orthorhombic ordered HfGe$_{0.5}$Si$_{0.5}$O$_4$ (space group #65) / DFT-PBE / electron effective mass m*: 0.41 m_0
orthorhombic Sn$_2$BiTaO$_6$ (space group #25) / DFT (r2SCAN) / electron effective mass m*: 0.64 m_0
trigonal LaScO$_3$ (lanthanum scandate) (space group #156) / WC / electron effective mass m*: 1.02 m_0
monoclinic Pb$_3$P$_2$O$_8$ (space group #5) / DFT-PBEsol / electron effective mass m*: 0.73 m_0
orthorhombic MoCrO$_6$ (space group #38) / optB88-vdW / electron effective mass m*: 0.85 m_0
Au2ScGaS4 (space group P-3m1) / DFT-PBE / electron effective mass m*: 0.19 m_0
orthorhombic HfGeTi$_2$O$_8$ (space group #25) / r2SCAN+rVV10 / electron effective mass m*: 0.54 m_0
monoclinic ordered Ge$_{1.5}$Si$_{1.5}$N$_4$ (space group #9) / DFT (LDA) / electron effective mass m*: 0.41 m_0
trigonal ordered Hg$_{0.25}$Mg$_{0.75}$S$_{0.75}$Se$_{0.25}$ (space group #156) / DFT-PBE / electron effective mass m*: 0.18 m_0
MgO (magnesium oxide), biaxially strained by +2% in the (001) plane / DFT-PBEsol / electron effective mass m*: 0.33 m_0
trigonal ordered ZnS$_{0.5}$Se$_{0.5}$ (space group #156) / DFT-PBEsol / electron effective mass m*: 0.13 m_0
monoclinic LaScHf$_2$O$_7$ (space group #5), uniaxial [010] strain of +1.6% / DFT-PBEsol / electron effective mass m*: 0.51 m_0